First-principles data

At the r2SCAN on r2SCAN+rVV10 geometries level, a surface Ti atom (bonded to 7 Si, and to O and C of the adsorbate; level with the adsorbate-free surface's top heavy atom; one of 2 alike) beside intact adsorbed dicobalt hexacarbonyl tert-butylacetylene on bare, unpassivated (001) surface of the C54 polymorph of TiSi2 (θ = 0.64 nm⁻²) (remark: the thin slab distorts; the surface is metastable, as it has a lower form; partly dissociated, with a bond stretched by over 18%) shows a Bader charge of Ti (ground state) of 1.43 e, a Bader charge of Ti (with the core hole, counting its charge) of 1.02 e and a range of the initial-state Ti 2p3/2 shifts over the like atoms (highest less lowest) of 0.11 eV.